Computed values

[r2SCAN+SOC] luzonite (AsCu3S4): density of states within about 0.4 eV of the Fermi level = 0.182 states/eV per atom
[HSE06] BiCaIO2(110) slab (space group Cmcm), 10.5 Å film: surface energy = 0.55 J/m²
[MEAM (force field)] Al6Ni3Ti (space group Amm2): bulk modulus = 126 GPa
[r²SCAN] FrCdI3 (space group C2/m): volume = 49.8 Å³ per atom
[PET-OMat-S (machine-learned potential)] Fe4Pt2Pd5Ni5 (space group Cm): energy of formation = -0.11 eV per atom
[AM05] Co35Sb (space group P-6m2): density of states within about 0.4 eV of the Fermi level = 1.005 states/eV per atom, spin polarisation near the Fermi level = -52.79 %, largest spin moment on one atom = 1.648 μB
[HSE06] AuRuTa(110) slab (space group I4mm), 9.3 Å film (remark: doubtful): work function = 4.88 eV
[MACE-MPA-0 (machine-learned potential)] InSc2Zr (space group I-4m2): energy of formation = -0.24 eV per atom
[r2SCAN+SOC] Au2GaY3(110) slab (space group P4/mmm), 5.0 Å film: density of states within about 0.2 eV of the Fermi level = 1.179 states/eV per atom
[N12-SX] AgP2VS6, Zn substituting for P in a sheet, 1 in 4 (remark: not the ground state; doubtful): electron affinity = 5.59 eV
[HSE06+D3(BJ)] PtSe4Te (space group P-1), 2D sheet, 3 layers: electron affinity = 4.72 eV
[LDA+SOC] Ge6Si5Sn (space group P2), substitutional phosphorus impurity at the germanium site (next to 3 Si and 1 Sn), 1 in 12 (remark: doubtful: it includes the strain energy of another functional's geometry): substitution energy = 0.23 eV
[r²SCAN] CrFeGaV (space group F-43m), substitutional zinc impurity at the gallium site, 1 in 8 (remark: doubtful): lattice constant a = 5.843 Å, mean distance from the doped site to its 8 nearest neighbours = 2.533 Å, change in volume per atom = 0.480 %
[GGA-PBEsol] AuIn4Ni2, (10-11)-oriented film, about 7 Å thick (on the ordered crystal's own axes), with Sn for the outermost In: mean distance to the nearest neighbour = 2.584 Å, height between the outermost atoms = 5.730 Å, distance from a replaced site to the nearest atom of the rest of the film = 2.514 Å
[LDA] NbS2Br2 (space group C2/m), sheet, 3 layers: ionization potential = 5.75 eV
[r²SCAN] CuGaTa4 (space group I422), substitutional manganese impurity at the copper site, 1 in 4: density of states within about 0.4 eV of the Fermi level = 0.722 states/eV per atom
[HSEsol] CrW2 (space group I4/mmm): theoretical band gap = 0.00 eV
[HSE06] orthorhombic TlO4Cl (space group Pnma), (100) surface, 9.3 Å film: theoretical smallest direct gap = 6.249 eV
[r2SCAN-L] RuWO5 (space group Amm2), Se substituting for O (next to 2 Ru and 1 W), 1 in 20 (remark: doubtful: the cells may differ in a second way, such as a distortion that only some of them made, so their differences needn't come from the stated change): density of states within about 0.4 eV of the Fermi level = 0.238 states/eV per atom
[r²SCAN] Ti5Ir3 (space group P4/mmm), Co substituting for Ir (site 2 of 2), 1 in 12: density of states within about 0.4 eV of the Fermi level = 0.583 states/eV per atom, spin polarisation near the Fermi level = 7.98 %, net spin moment of the cell = 1.956 μB, largest spin moment on one atom = 1.695 μB
[GGA-PBEsol] B2Cd5O14P2Zn (space group P1): volume = 12.9 Å³ per atom
[r²SCAN] Au2MgMn (space group P4/mmm): bulk modulus = 106 GPa
[MACE-MPA-0 (machine-learned potential)] C2HfW2 (space group R-3m), substitutional silicon impurity at the carbon site, 1 in 14: substitution energy = 2.28 eV
[BEEF-vdW] Au3Ba2Cu (space group Fmmm), neutral hydrogen interstitial, 36-atom cell: density of states within about 0.4 eV of the Fermi level = 0.367 states/eV per atom